Computed values

r²SCAN run on Hf2MnCo5B2 (space group P4/mbm) finished: minimum Co–B interatomic distance = 2.09 angstrom, minimum Hf–B interatomic distance = 2.51 angstrom, minimum Mn–Co interatomic distance = 2.52 angstrom
r²SCAN run on FeRh5Al4 (space group P4/mmm, no. 123) finished: enthalpy of formation = -0.98 eV per atom
r²SCAN run on Sc4RuPt3 (space group I4/mmm) finished: R(450 nm) = 35 %, R(550 nm) = 45 %, R(633 nm) = 56 %, R(650 nm) = 58 %
r²SCAN run on NaPbP3O9 (space group P-1, no. 2) finished: r2SCAN band gap without spin-orbit coupling = 5.29 eV